compound; system; theory; remark; Zn 2p3/2 core ionization energy (relative to the vacuum level of the surface with no adsorbate, calibrated using one experimental peak) [eV]
fluorinated wurtzite ZnO(10-10), with 11.9 F per nm²; "surface Zn atom (bonded to 2 F and 2 O, and to Cl of the adsorbate; 1.2 Å below the adsorbate-free surface's top heavy atom) beside reacted AlCl3 (split into AlCl2 (on F and O) and Cl (on Zn)), coverage 0.75 per nm²"; r2SCAN ΔSCF on r2SCAN+rVV10 geometries; "its lab check passed, but had no case like this; the surface is metastable, as it has a lower form; its calibration, in a metal, may not carry over; other products may be lower"; 1028.37